{"compound": "titanium-doped Hf₀.₇₅Zr₀.₂₅O₂ in the polar Pca2_1 phase, Ti on 3.12% of cation sites", "system": "stress-free, one quasi-random Hf23Zr8TiO64 cell, uniform polarization reversal with the polar and spacer layers swapping roles", "method": "DFT-LDA", "remark": "not checked against measurements; another path to the same state is lower", "switching barrier Eb [meV per formula unit]": 129.0}
{"compound": "Ru", "space_group": "P63/mmc", "system": "Cu-F pair (Cu on Ru's site and F off-centre on a vacant Ru site), 96-site supercell", "method": "r²SCAN", "remark": "this method missed its lab check on indium's pairs in Cu and Ag; may include binding to the vacancy beside F", "binding energy of the lowest-energy configuration found (positive = attractive) [eV]": 0.511}